tungsten (space group No. 229), tensile axis ∥ [221], all other σ_ij = 0 | DFT (r2SCAN) | transverse strain perpendicular to the loading direction and to [1-10] at 15% tensile strain: -4.4 % | transverse strain perpendicular to the loading direction and to [1-10] at 17.5% tensile strain: -5.3 % | transverse strain perpendicular to the loading direction and to [1-10] at 20% tensile strain: -6.2 % | transverse strain perpendicular to the loading direction and to [1-10] at 22.5% tensile strain: -7.1 % | transverse strain perpendicular to the loading direction and to [1-10] at 25% tensile strain: -7.9 % | transverse strain perpendicular to the loading direction and to [1-10] at 27.5% tensile strain: -8.8 %
monoclinic (P21/c) ZrO2 with Sn on 3.12% of the cation sites, stress-free, one quasi-random Zr31SnO64 cell | DFT (PBEsol) (remark: not checked against measurements) | pseudocubic short-axis length: 5.127 angstrom | intermediate pseudocubic lattice constant: 5.207 angstrom | length of the longest pseudocubic cell edge: 5.299 angstrom